Simulation summary

PBEsol run on InAlO3 (space group P63/mmc), uniaxial strain ∥ [0001]: -0.5% finished: mean strain normal to the load axis = 0.156 %
optB88-vdW run on Ga2Te3, sheet, on the lattice of In2Te3 (remark: doubtful) finished: E_vac − EF = 5.60 eV